compound & case & functional & remark & ground-state F partial charge from intrinsic atomic orbitals [e] \\
\hline
SiO₂/GaN stack with interfaces on the polar GaN faces & added F atom (bonded to 2 Ga at 1.93 to 1.95 Å with an angle of 145°; 0.2 Å into the GaN from the interface at the Ga face (0001) of GaN) at an N vacancy with added F (charge 0; 0.2 Å into the GaN from the interface at the Ga face (0001) of GaN) in a stack & HSE06 hybrid DFT & one small model of the interface & -0.45 \\